Task: estimate the PBEsol+SOC result for a neutral indium monovacancy (site 2 of 4) in triclinic In4AlP2As3 (P1, No. 1) (periodic cell with 30 atoms) (remark: doubtful: the moment doesn't fit the electron count, so bands are partly filled on this k-mesh).
Answer: net spin magnetic moment per cell 0.686 Bohr magnetons, maximum atom-resolved spin moment 0.202 Bohr magnetons and maximum absolute local orbital moment 0.002 Bohr magnetons

Task: estimate the DFT (PBEsol) result for substitutional bismuth on the tin site in orthorhombic La2SnO5 (Pbam, No. 55) (on 1 of 4 sublattice sites) (remark: doubtful).
Answer: net spin magnetic moment per cell 0.497 Bohr magnetons and maximum atom-resolved spin moment 0.068 Bohr magnetons

Task: estimate the DFT (PBEsol) result for substitutional fluorine on the oxygen site (site 3 of 4) in tetragonal lithium tetraborate (I41cd, No. 110) (on 1 of 28 sublattice sites).
Answer: net spin magnetic moment per cell 1 Bohr magnetons and maximum atom-resolved spin moment 0.142 Bohr magnetons

Task: estimate the HSE06 hybrid DFT result for a neutral antimony monovacancy (site 2 of 2) in trigonal Ga6P3AsSb2 (P3m1, No. 156) (periodic cell with 36 atoms) (remark: doubtful: the moment doesn't fit the electron count, so bands are partly filled on this k-mesh).
Answer: net spin magnetic moment per cell 1.173 Bohr magnetons and maximum atom-resolved spin moment 0.158 Bohr magnetons

Task: estimate the DFT (PBEsol) result for cubic TiFeCo4 (F-43m, No. 216) (remark: doubtful).
Answer: net spin magnetic moment per cell 29.12 Bohr magnetons and maximum atom-resolved spin moment 2.762 Bohr magnetons

Task: estimate the HSE06 hybrid DFT result for a neutral Y-on-Al antisite (12-fold site) in YMn2Al5 (I4/mmm) (32-atom cell) (remark: doubtful).
Answer: net spin magnetic moment per cell 28.12 Bohr magnetons

Q: What does r2SCAN meta-GGA give for substitutional oxygen on the nitrogen site in a sheet of AlB2N3 (8.33% O doping)?
A: The net spin magnetic moment per cell is 1 Bohr magnetons and the maximum atom-resolved spin moment is 0.028 Bohr magnetons.

Task: estimate the r2SCAN meta-GGA result for neutral gallium on the titanium site in monoclinic TiGaF5 (C2/c, No. 15) (periodic cell with 28 atoms).
Answer: net spin magnetic moment per cell 1 Bohr magnetons and maximum atom-resolved spin moment 0.387 Bohr magnetons

Q: What does r2SCAN+D3(BJ)-ATM give for substitutional cadmium on the lithium site (site 3 of 3) in monoclinic Li2NbO3 (C2/m, No. 12) (on 1 of 12 sublattice sites)?
A: The net spin magnetic moment per cell is 1 Bohr magnetons and the maximum atom-resolved spin moment is 0.121 Bohr magnetons.

Task: estimate the AM05 result for N substituting for O (next to 2 Bi and 1 In) in InBiO4 (P2/c) (1 in 16).
Answer: net spin magnetic moment per cell 1.074 Bohr magnetons and maximum atom-resolved spin moment 0.625 Bohr magnetons

Task: estimate the DFT-LDA result for a neutral bromine monovacancy (3-fold site) in tetragonal Rb2PoBr6 (I4/m, No. 87) (periodic cell with 36 atoms).
Answer: net spin magnetic moment per cell 1 Bohr magnetons and maximum atom-resolved spin moment 0.618 Bohr magnetons

Task: estimate the r2SCAN meta-GGA result for a neutral V vacancy in NiV2O6 (C2/c) (36-atom cell).
Answer: net spin magnetic moment per cell 9 Bohr magnetons and maximum atom-resolved spin moment 1.909 Bohr magnetons